DFT results

Crystal & Symmetry & Case & Method & Remark & Result \\
\hline
tetragonal BaCu$_{2}$O$_{2}$ & No. 141 & Hg-for-Cu substitution, 1 of 12 replaced & AM05 & - & net spin magnetisation per cell 0.989 Bohr magnetons; largest local magnetic moment (spin contribution) 0.217 Bohr magnetons \\
tetragonal KAuC$_{2}$ & No. 123 & neutral C antisite on the Au site, supercell size: 32 atoms & DD-RSH-CAM & - & net spin magnetisation per cell 1 Bohr magnetons; largest local magnetic moment (spin contribution) 0.216 Bohr magnetons \\
CdAs2 & I4122 & W substituting for Cd, 1 in 8 & BLYP & doubtful: the moment doesn't fit the electron count, so bands are partly filled on this k-mesh & net spin magnetisation per cell 1.48 Bohr magnetons; largest local magnetic moment (spin contribution) 1.039 Bohr magnetons \\
tetragonal MnPd$_{14}$Ga & No. 123 & Zn-for-Pd substitution (site 2 of 5), 1 of 28 replaced & v2-sregTM & doubtful & net spin magnetisation per cell 11.76 Bohr magnetons \\
NbCo4Cu & F-43m & Zn substituting for Co, 1 in 16 & r2SCAN & doubtful & net spin magnetisation per cell 20.38 Bohr magnetons \\
orthorhombic Ta$_{2}$NbVO$_{10}$ & No. 38 & neutral vacancy on the O sublattice (site 4 of 6), supercell size: 28 atoms & r2SCAN+D3(BJ)-ATM & - & net spin magnetisation per cell 2 Bohr magnetons; largest local magnetic moment (spin contribution) 0.750 Bohr magnetons \\
orthorhombic magnesium selenide (MgSe) & No. 59 & Ag-for-Mg substitution (site 2 of 2), 1 of 24 replaced & r2SCAN & - & net spin magnetisation per cell 1 Bohr magnetons; largest local magnetic moment (spin contribution) 0.200 Bohr magnetons \\
rhombohedral magnesium telluride (MgTe) & No. 166 & As-for-Te substitution, 1 of 14 replaced & r2SCAN+D4 & - & net spin magnetisation per cell 1 Bohr magnetons; largest local magnetic moment (spin contribution) 0.376 Bohr magnetons \\
Sn2PO4Cl & Ama2 & As substituting for O (site 3 of 3), 1 in 24 & PBEsol & - & net spin magnetisation per cell 1 Bohr magnetons; largest local magnetic moment (spin contribution) 0.261 Bohr magnetons \\
ZrSe$_{2}$I$_{2}$ & - & As-for-Se substitution (site 1 of 2) in a sheet, 1 of 12 replaced & PBEsol & - & net spin magnetisation per cell 1 Bohr magnetons; largest local magnetic moment (spin contribution) 0.178 Bohr magnetons \\
CuAl2O4 & Fd-3m & B substituting for Al, 1 in 16 & HSE06 & - & net spin magnetisation per cell 8 Bohr magnetons; largest local magnetic moment (spin contribution) 0.798 Bohr magnetons \\
cubic Sn$_{2}$F$_{3}$Cl & No. 198 & neutral vacancy on the Cl sublattice, supercell size: 24 atoms & LDA & doubtful: the moment doesn't fit the electron count, so bands are partly filled on this k-mesh & net spin magnetisation per cell 0.801 Bohr magnetons; largest local magnetic moment (spin contribution) 0.071 Bohr magnetons \\
stannite-type AZTS & - & Br-for-S substitution, 1 of 16 replaced & r2SCAN & doubtful & net spin magnetisation per cell 0.111 Bohr magnetons; largest local magnetic moment (spin contribution) 0.022 Bohr magnetons \\
orthorhombic beryllium silicon nitride & No. 33 & neutral vacancy on the N sublattice (site 2 of 2), supercell size: 32 atoms & r2SCAN & - & net spin magnetisation per cell 1 Bohr magnetons; largest local magnetic moment (spin contribution) 0.183 Bohr magnetons \\
α-copper indium selenide & - & Ni-for-Cu substitution, doped with 25% nickel & r2SCAN & - & net spin magnetisation per cell 1.042 Bohr magnetons; largest local magnetic moment (spin contribution) 0.904 Bohr magnetons \\
alpha-nickel(II) molybdate & - & Cr-for-Ni substitution (site 2 of 2), 1 of 4 replaced & r2SCAN & - & net spin magnetisation per cell 8 Bohr magnetons \\
cubic strontium indium oxide (SrIn$_{2}$O$_{4}$) & No. 227 & N-for-O substitution, 1 of 16 replaced & PBEsol & - & net spin magnetisation per cell 1 Bohr magnetons; largest local magnetic moment (spin contribution) 0.667 Bohr magnetons \\
triclinic In$_{5}$GaNAs$_{5}$ & No. 1 & neutral vacancy on the As sublattice (site 4 of 5), supercell size: 24 atoms & PBEsol & doubtful & net spin magnetisation per cell 0.111 Bohr magnetons; largest local magnetic moment (spin contribution) 0.007 Bohr magnetons \\
palmierite-type Ba$_{3}$Nb$_{2}$O$_{8}$ & No. 166 & Hf-for-Ba substitution (4-fold site), 1 of 6 replaced & vdW-DF & doubtful: the moment doesn't fit the electron count, so bands are partly filled on this k-mesh & net spin magnetisation per cell 1.75 Bohr magnetons; largest local magnetic moment (spin contribution) 1.082 Bohr magnetons \\
rhombohedral CdAl$_{4}$P$_{4}$Se & No. 160 & neutral vacancy on the P sublattice (site 3 of 4), supercell size: 40 atoms & r2SCAN+D3(BJ)-ATM & doubtful: the moment doesn't fit the electron count, so bands are partly filled on this k-mesh & net spin magnetisation per cell 0.778 Bohr magnetons; largest local magnetic moment (spin contribution) 0.076 Bohr magnetons \\
Na2AuCoO4 & Amm2 & Cl substituting for O (5-fold site), 1 in 16 & r2SCAN & not the ground state & net spin magnetisation per cell 9 Bohr magnetons; largest local magnetic moment (spin contribution) 2.490 Bohr magnetons \\
orthorhombic silver fluoborate (AgBF$_{4}$) & No. 63 & O-for-F substitution (site 1 of 2), 1 of 24 replaced & PBEsol+SOC & - & net spin magnetisation per cell 0.989 Bohr magnetons; largest local magnetic moment (spin contribution) 0.287 Bohr magnetons; largest magnitude of the atomic orbital moment μ$_{L}$ 0.097 Bohr magnetons \\
monoclinic gold(III) phosphate (AuPO$_{4}$) & No. 15 & Ge-for-Au substitution, 1 of 6 replaced & LDA & - & net spin magnetisation per cell 1 Bohr magnetons; largest local magnetic moment (spin contribution) 0.493 Bohr magnetons \\
NaBiF6 & R-3 & Mg substituting for Na, 1 in 4 & PBEsol & doubtful & net spin magnetisation per cell 0.405 Bohr magnetons; largest local magnetic moment (spin contribution) 0.023 Bohr magnetons \\